Calculated properties

Within PBE0-D3(BJ)//ωB97X-D3(BJ), gas-phase electron-impact loss of the hmds ligand as a rearranged cation from PH2(hmds), leaving neutral PH2 with 2 e⁻ in the final state (hmds: bis(trimethylsilyl)amido) (remark: not checked against measurements) is found to have a thermochemical threshold energy at 0 K of 8.90 eV.

Within PBE0-D3(BJ)//ωB97X-D3(BJ), the gas-phase dissociative electron attachment e⁻ + YCl2(NHtBu) → YCl(NHtBu)⁻ + Cl (remark: not checked against measurements) is found to have a thermochemical threshold energy at 0 K of 4.32 eV.

neutral Cl atom loss from gas-phase WCl5(thf) on electron-impact ionization, e⁻ + WCl5(thf) → WCl4(thf)⁺ + Cl + 2 e⁻ (thf: tetrahydrofuran) was studied in B2GP-PLYP-D3(BJ)//ωB97X-D3(BJ) (remark: not checked against measurements), where its thermochemical threshold energy at 0 K equals 10.02 eV.

the gas-phase dissociative ionization e⁻ + ScH(iPr)2 → Sc(iPr)2 + H⁺ + 2 e⁻ was studied in r²SCAN-D4//ωB97X-D3(BJ) (remark: not checked against measurements), where its thermochemical threshold energy at 0 K equals 16.80 eV.

Within PBE0-D3(BJ)//ωB97X-D3(BJ), gas-phase dissociative electron capture by Pt(NH2)(2,4-pentanedionate) yielding Pt(NH2)⁻ and the neutral 2,4-pentanedionate radical (acac: acetylacetonato) (remark: not checked against measurements) is found to have a thermochemical threshold energy at 0 K of 2.16 eV.

the gas-phase dissociative electron attachment e⁻ + FeCpEt(CO)2 → FeCpEt(CO)⁻ (rearranged) + CO was studied in ωB97M-V//ωB97X-D3(BJ) (remark: not checked against measurements; the double hybrid and the other functionals disagree), where its thermochemical threshold energy at 0 K equals 0.17 eV.

Within CCSD(T)//ωB97X-D3(BJ), the gas-phase dissociative ionization e⁻ + Sn(allyl)2 → Sn(allyl)⁺ + allyl + 2 e⁻ (remark: not checked against measurements) is found to have a thermochemical threshold energy at 0 K of 8.28 eV.

the gas-phase ion-pair formation e⁻ + Al(OH)(Me-amd)2 → Al(OH)(Me-amd)⁺ + Me-amd⁻ + e⁻ (Me-amd: N,N'-dimethylacetamidinato) was studied in r²SCAN-D4//ωB97X-D3(BJ) (remark: not checked against measurements), where its thermochemical threshold energy at 0 K equals 8.19 eV.

the gas-phase dissociative ionization e⁻ + MoO2(NH2)(iPr-amd) → MoO(NH2)(iPr-amd)⁺ + O + 2 e⁻ (iPr-amd: N,N'-diisopropylacetamidinato) was studied in r²SCAN-D4//ωB97X-D3(BJ) (remark: not checked against measurements), where its thermochemical threshold energy at 0 K equals 11.77 eV.

the gas-phase dissociative electron attachment e⁻ + SrCp2 → SrCp⁻ + Cp was studied in CCSD(T)//ωB97X-D3(BJ) (remark: not checked against measurements), where its thermochemical threshold energy at 0 K equals 2.97 eV.

the gas-phase dissociative ionization e⁻ + TePhCl → TePh + Cl⁺ + 2 e⁻ was studied in r²SCAN-D4//ωB97X-D3(BJ) (remark: not checked against measurements), where its thermochemical threshold energy at 0 K equals 15.59 eV.

Within B2GP-PLYP-D3(BJ)//ωB97X-D3(BJ), the reaction SbH2(NiPr2)(g) + e⁻ → SbH(NiPr2)⁺(g) + H(g) + 2e⁻ (remark: not checked against measurements) is found to have a thermochemical threshold energy at 0 K of 8.83 eV.

Within B2GP-PLYP-D3(BJ)//ωB97X-D3(BJ), the gas-phase dissociative ionization e⁻ + AsMe2(OtBu) → AsMe2 + OtBu⁺ (rearranged) + 2 e⁻ (remark: not checked against measurements) is found to have a thermochemical threshold energy at 0 K of 8.99 eV.

the gas-phase ion-pair formation e⁻ + Hf(SiH3)(NMe2)3 → Hf(SiH3)(NMe2)2⁺ + NMe2⁻ + e⁻ was studied in PBE0-D3(BJ)//ωB97X-D3(BJ) (remark: not checked against measurements), where its thermochemical threshold energy at 0 K equals 9.53 eV.

Within ωB97M-V//ωB97X-D3(BJ), the gas-phase dissociative electron attachment e⁻ + MnCp(CO)2(NH3) → MnCp(CO)2⁻ + NH3 (remark: not checked against measurements; the double hybrid and the other functionals disagree) is found to have a thermochemical threshold energy at 0 K of -0.21 eV.

Within ωB97M-V//ωB97X-D3(BJ), the gas-phase dissociative ionization e⁻ + W(CO)5(SMe2) → W(CO)4(SMe2)⁺ + CO + 2 e⁻ (remark: not checked against measurements; far from the other functionals) is found to have a thermochemical threshold energy at 0 K of 8.67 eV.